First-principles data

Calculations on Ta5Sn (Cmmm) with DFT-r2SCAN (remark: metallic, and in good metals electrons carry most of the heat) yield an electronic thermal conductivity by Wiedemann Franz at 300 K of 19 W/(m K), a bulk over shear modulus of 2.60, a longitudinal sound speed of 4.36 km/s, a transverse sound speed of 2.20 km/s, a mean sound speed of 2.47 km/s, a Debye temperature of 278 K and a minimum lattice thermal conductivity of 0.70 W/(m K).
With DFT-r2SCAN, we obtain for HfNi2Zr (Amm2, #38) (remark: metallic, and in good metals electrons carry most of the heat) an electronic thermal conductivity by Wiedemann Franz at 300 K (PBEsol) of 26 W/(m K), a bulk over shear modulus of 3.84, a longitudinal sound speed of 4.59 km/s, a transverse sound speed of 2.02 km/s, a mean sound speed of 2.28 km/s, a Debye temperature of 268 K and a minimum lattice thermal conductivity of 0.75 W/(m K).